Crystal, Symmetry, Method, Result
Nb2Cu, Fmmm, r²SCAN, volume 15.9 A^3/atom
Ti3ON3, I-43m, r²SCAN, density 4.49 g cm⁻³; E_compound − E_competing phases 58 meV atom⁻¹; E_coh 6.54 eV per atom; density of states at the Fermi energy 0.20 per eV per atom